r2SCAN gives the (100) surface plane of FeN2 (Pnnm, #58) (outermost layer N, subsurface Fe) a directionally averaged tensile surface stress of -0.7 N/m.

r2SCAN predicts that the (110) surface plane of Ta5Si (Cmmm, #65) (outermost layer half a plane of Si, subsurface Ta) has a directionally averaged tensile surface stress of 4.4 N/m.

r2SCAN gives the (100) surface plane of Mo3Tb2Si4 (P21/c, #14) (outermost layer Si, subsurface Tb) a directionally averaged tensile surface stress of 2.5 N/m.

r2SCAN predicts that the (001) surface plane of ThSiSe (I4/mmm, #139) (outermost layer Se, subsurface Th) has a directionally averaged tensile surface stress of 2.3 N/m.

r2SCAN gives the (100) surface plane of InAu4Hf (C2/m, #12) (outermost layer 2 Au, subsurface HfIn) a directionally averaged tensile surface stress of 2.2 N/m.

r2SCAN predicts that the (110) surface of TiNb4In (Cmmm) (ending in half a plane of In over Nb) has a directionally averaged tensile surface stress of 2.0 N/m.

r²SCAN+rVV10 gives the (11-2) surface plane of Y6Si2TeSe3 (C2/m, #12) (outermost layer Y6Si2TeSe3, subsurface Y6Si2TeSe3) a directionally averaged tensile surface stress of 1.2 N/m.

r2SCAN predicts that the (11-20) surface of CuSCN (P63mc) (ending in CuSCN over CuSCN) has a directionally averaged tensile surface stress of -0.3 N/m.

r2SCAN predicts that the (103) surface of BaAl2Si2 (I4/mmm) (ending in Al over Si) has a directionally averaged tensile surface stress of 0.9 N/m.

r²SCAN+rVV10 predicts that the (010) surface of K2Na(CO3)(HCO3)·2H2O (Pnma) (ending in K over O) has a directionally averaged tensile surface stress of 0.2 N/m.

r2SCAN gives the (101) surface plane of Bi2EuS4 (Pnma, #62) (outermost layer 2 S, subsurface Bi and Eu) a directionally averaged tensile surface stress of 0.9 N/m.

r2SCAN gives the (210) surface of Pd2Al (Pnma) (ending in PdAl over Pd) a directionally averaged tensile surface stress of 1.7 N/m.

r2SCAN predicts that the (010) surface of CoAs2 (Pnnm) (ending in As over Co) has a directionally averaged tensile surface stress of 0.7 N/m.

r²SCAN+rVV10 predicts that the (100) surface plane of Cs2Te2 (Pbam, #55) (outermost layer Cs, subsurface Te) has a directionally averaged tensile surface stress of -0.3 N/m.

r2SCAN gives the (11-20) surface plane of W2Ba3O9 (R-3c, #167) (outermost layer Ba3O2, subsurface O) a directionally averaged tensile surface stress of 0.7 N/m.

r2SCAN predicts that the (001) surface plane of Ta12O29 (C2/m, #12) (outermost layer 2 O, subsurface O, 2 O and 3 Ta) has a directionally averaged tensile surface stress of 3.5 N/m.

r2SCAN gives the (1-21) surface plane of Ir2Co13 (P-1, #2) (outermost layer Ir2Co13, subsurface Ir2Co13) a directionally averaged tensile surface stress of 3.3 N/m.

r2SCAN predicts that the (10-11) surface plane of Ru3CoY2 (R-3m, #166) (outermost layer half a plane of Ru, subsurface Y) has a directionally averaged tensile surface stress of 3.3 N/m.

r2SCAN predicts that the (20-1) surface of Y3IrGa3 (C2/m) (ending in Y over Y and Ga) has a directionally averaged tensile surface stress of 0.5 N/m.

r2SCAN predicts that the (010) surface of Ba4GaO (P21/m) (ending in Ba over Ba2GaO) has a directionally averaged tensile surface stress of 0.5 N/m.

r²SCAN+rVV10 gives the (110) surface plane of Sc2SbTe (P4/mmm, #123) (outermost layer Sc2SbTe, subsurface Sc2SbTe) a directionally averaged tensile surface stress of 1.7 N/m.

r2SCAN gives the (101) surface plane of Ga2Au3Ag2 (C2/m, #12) (outermost layer Ga, subsurface AgAu) a directionally averaged tensile surface stress of 2.4 N/m.

r2SCAN gives the (001) surface of SrPdPt (Imma) (ending in half a plane of Pd over Sr) a directionally averaged tensile surface stress of 1.7 N/m.

r2SCAN predicts that the (10-10) surface plane of Zr6CO (P-31c, #163) (outermost layer half a plane of Zr4O2, subsurface Zr4C) has a directionally averaged tensile surface stress of 2.2 N/m.